- CaCu2S2 [P-3m1]: HSE06 theoretical VBM–CBM gap 2.4 eV
- ordered Hf0.5Zr0.5S2 [P2/m, No. 10]: r2SCAN+rVV10 theoretical VBM–CBM gap 1.2 eV
- GaSc2YN4 [Pm, No. 6], using the YIn2GaN4 cell parameters: HSE06 theoretical VBM–CBM gap 3.3 eV
- Ag2AcBSe4 [I222, No. 23]: DD-PBE0 theoretical VBM–CBM gap 0.8 eV